Computed values

beta-HfNBr [R-3m]; r2SCAN+rVV10 shifted to the HSE06 gap; ordinary-ray index of refraction at a wavelength of 589 nm: 2.42; refractive index for 589 nm light polarised parallel to the c-axis: 2.38
triclinic C$_{14}$H$_{14}$O$_{2}$Se$_{2}$ [P$\bar{1}$]; r2SCAN+rVV10 shifted to the HSE06 gap; refractive index for 589 nm light polarised at an angle of 4° to the a-axis: 1.84; index of refraction at 589 nm for light polarized 32° from the c-axis: 2.01; refractive index at 589 nm in a direction 17° from the b axis: 2.01
Rb2TaBr4Cl2 [C2/m]; r2SCAN+rVV10 shifted to the HSE06 gap; index of refraction at 589 nm for light polarized 3° from the c-axis: 1.85; RI at 589 nm (almost normal to the bc plane): 1.94; refractive index at 589 nm in a direction 3° from the b axis: 2.01
RbK₂PuF₆ [P2₁/c, No. 14]; r2SCAN shifted to the HSE06 gap; refractive index n$_{b}$ at 589 nm: 1.43; n(589 nm, E ⊥ ab): 1.44; refractive index at 589 nm for light polarized along a: 1.45
orthorhombic Sn$_{4}$Te$_{3}$S [Pmn2$_{1}$]; r2SCAN+rVV10 shifted to the HSE06 gap; refractive index at 589 nm for light polarized along a: 4.12; refractive index n$_{b}$ at 589 nm: 3.54; refractive index for 589 nm light polarised parallel to the c-axis: 3.59
orthorhombic Na$_{2}$AgAs [Cmcm]; r2SCAN shifted to the HSE06 gap; refractive index at 589 nm for light polarized along a: 3.22; refractive index n$_{b}$ at 589 nm: 4.40; refractive index for 589 nm light polarised parallel to the c-axis: 3.20
RbTaH2Cl8 [P-1]; r2SCAN+rVV10 shifted to the HSE06 gap; refractive index for 589 nm light polarised at an angle of 50° to the a-axis: 1.83; refractive index for 589 nm light polarised at an angle of 42° to the a-axis: 1.84; index of refraction at 589 nm for light polarized 26° from the c-axis: 1.89
triclinic CsTlCo$_{2}$Br$_{8}$ [P$\bar{1}$]; r2SCAN+U+rVV10 shifted to the HSE06 gap; refractive index at 589 nm in a direction 35° from the b axis: 2.05; refractive index for 589 nm light polarised at an angle of 20° to the a-axis: 2.15; index of refraction at 589 nm for light polarized 52° from the c-axis: 2.40